Computed values

Crystal  Space group  Case  Functional  Remark  net spin magnetic moment ms at defect charge -2 [μ_B]
α-quartz SiO2  P3221, trigonal  S_O-C_Si pair  HSE06  C_Si–S_O(-2) can rearrange into a lower defect; some electrons of C_Si–S_O(-2) may be the host's own; C_Si–S_O can rearrange into a lower defect; the host may rearrange around C_Si–S_O(-2)  0